crystal; system; theory; remark; result
amorphous Al2O3 (7.2 F nm⁻²); ligand transfer F* + HI → I* + HF, which hands I to a top Al atom (originally bonded to 2 O and 2 F), A = 1.11 nm² per surface cell; r2SCAN+rVV10; "this method missed its lab check on barriers; a lower path may exist; one patch of a glass that a learned potential made; the barrier may be largely the molecule's release from another site; the surface is metastable, as it has a lower form"; "E(TS) − E(adsorbed state) 0.85 eV; ΔETS (relative to the separated reactants) 0.27 eV; Ea,rev (from the adsorbed products) 0.18 eV; overall barrier including desorption (largest rise from any state to a later one) 0.94 eV"
β-Si3N4(0001) with respective NH2 and NH surface densities of 6.0 and 6.0 nm⁻²; "reaction N-SiH2(NEt2)* + N2H4 → N-SiH2(NHNH2)* + HNEt2 (co-reactant's ligand exchange; following N-H* + SiH2(NEt2)2 → N-SiH2(NEt2)* + HNEt2; the grafted Si is bonded to one NH of the surface), lateral cell size 1.50 nm²"; transition-state theory on RPBE//r2SCAN+rVV10; r2SCAN+rVV10 missed its lab check on barriers; "log_10 r for barrier crossing from the gas phase (r in s⁻¹ per unoccupied site, p = 1 Torr, T = 100 °C) -17.9; log_10 r for barrier crossing from the gas phase (r in s⁻¹ per unoccupied site, p = 1 Torr, T = 200 °C) -13.8; log_10 r for barrier crossing from the gas phase (r in s⁻¹ per unoccupied site, p = 1 Torr, T = 300 °C) -11.0; log_10 r for barrier crossing from the gas phase (r in s⁻¹ per unoccupied site, p = 1 Torr, T = 400 °C) -9.1"